Simulation summary

Calculations on the (110) surface plane of tetragonal Ti2NbRh3 (space group P4/mmm) (6.2 Å film) with PBEsol yield a surface energy of 2.27 J/m².
Calculations on a neutral Hf vacancy (12-fold site) in Hf6PtAl2 (space group P-62m) (27-atom cell, from the pure elements) with r2SCAN yield a defect formation energy of 3.09 eV.
Calculations on a film, in (0001) orientation, of RhPd (about 9 Å thick ({0001} on the underlying hexagonal axes), with Au for the outermost Pd) with HSE06 yield a work function of 5.13 eV.
With PBEsol+D3, we obtain for a (0001) film of Ag4Cu (about 11 Å thick ({111} on the underlying cubic axes)) a work function of 4.69 eV.
With r2SCAN, we obtain for orthorhombic BaAg4 (space group Fmmm) a volume of 24.9 Å³ per atom.
With HSE06+D3(BJ), we obtain for a neutral Se monovacancy (site 1 of 3) in monoclinic Mo4S4Se3Te (space group Cm) (24-atom cell) a computed widest gap near the Fermi level of 0.266 eV, a computed gap between filled and empty levels of 0.266 eV, a net spin moment of the cell of 0.000 μB and a largest spin moment on one atom of 0.026 μB.
Calculations on the (10-11) surface plane of rhombohedral VW8Mo4 (space group R-3m) (11.4 Å film) with PBEsol yield a density of states within about 0.2 eV of the Fermi level of 0.728 states/eV per atom.
Calculations on the (101) surface of MgY5Sc4 (space group P4/mmm) (10.2 Å film) with PBEsol yield a density of states within about 0.2 eV of the Fermi level of 1.782 states/eV per atom.
With PBEsol, we obtain for tetragonal MgTiAu4 (space group P4/mmm) an elastic constant C33 of 230.1 GPa, an elastic constant C44 of 64.98 GPa and a Poisson's ratio (Hill average) of 0.408.
With r²SCAN+SOC, we obtain for the (001) surface plane of tetragonal TiTaSn (space group I4/mmm) (7.3 Å film) (remark: doubtful: it includes the strain energy of another functional's geometry) a surface energy of 0.91 J/m².
With PBEsol, we obtain for a neutral In monovacancy (5-fold site) in tetragonal CaPt2In7 (space group I4/mmm) (30-atom cell) a density of states within about 0.4 eV of the Fermi level of 0.406 states/eV per atom.
With HISS, we obtain for the (100) surface of SrNbO3 (space group Pnma) (11.3 Å film) a work function of 2.71 eV.
With PBEsol, we obtain for the (100) surface of U2Ir2Sn (space group P4/mbm) (11.4 Å film) a density of states within about 0.2 eV of the Fermi level of 2.221 states/eV per atom, a spin polarisation near the Fermi level of 60.08 % and a largest spin moment on one atom of 1.917 μB.
With r2SCAN, we obtain for Na substituting for Ti in B2 TiRu (space group Pm-3m) (12.5% Na) a lattice constant a of 3.071 Å, a mean distance from the doped site to its 8 nearest neighbours of 2.708 Å and a change in volume per atom of 0.460 %.
With r2SCAN, we obtain for the (11-20) surface of YScCS (space group P63mc) (5.3 Å film) an electron affinity of 3.04 eV.
With r²SCAN+D4, we obtain for a neutral Hg monovacancy (next to 3 S and 1 Se) in trigonal CdHgSSe (space group P3m1) (36-atom cell, from the pure elements) a defect formation energy of 2.55 eV.